formula; system; functional; remark; integrated spin density summed over all La sites [electrons]; integrated spin density summed over all O sites [electrons]; integrated spin density summed over all Y sites [electrons]
hexagonal La2O3; pair made of Y substituting for La and the O self-interstitial (Y_La–O_i), Q = -1, S = 1/2, point group ~Cs; DD-PBE0 on HSE06 geometries; this charge is never the stable one; -0.01; 1.01; 0.00